Computed values

| Crystal | Space group | Case | Functional | Result |
|---|---|---|---|---|
| In2BP3 | I-4m2, no. 119 | under biaxial strain of -1% in the (001) plane | HSE06 | calculated E_g^dir 1.124 eV |
| BeHgS2 | P-4m2, no. 115 | -1.5% [001] uniaxial strain | DD-RSH-CAM | calculated E_g^dir 2.352 eV |
| SiAsS | P-1, no. 2 | -1.2% [100] uniaxial strain | HSE06+D3 | calculated E_g^dir 2.654 eV; E_strained − E_unstrained 0.320 meV per atom; stress along the uniaxial loading direction (positive for tension) -0.302 GPa |
| Ge2SiN4 | Imma, no. 74 | under biaxial strain of -1.5% in the (001) plane | PBE0 | calculated E_g^dir 4.504 eV |